PBEsol predicts that ordered Sn0.5Si0.5O2 [I-4m2] has an electron band mass of 0.31 m₀. r2SCAN predicts that YSF [C2/m] has an electron band mass of 0.82 m₀.